Within r2SCAN, Cu4ScY (space group F-43m) is found to have a color coordinate L* of 77, an a* (CIELAB colour) of 2, a CIELAB yellow-blue coordinate b* of 0.00 and a CIELAB chroma C* of 2.

Within r2SCAN+rVV10 shifted to the HSE06 gap, CsGdSe4 (space group P4/nbm) is found to have a calculated onset–gap separation (E_onset − E_gap) of 0.93 eV, a threshold energy for direct absorption of 10 per micrometer of 2.67 eV, a direct optical absorption coefficient α at λ = 589 nm of 0.00 per μm and an ideal PCE at 0.5 μm absorber thickness (direct transitions only) of 9.0 %.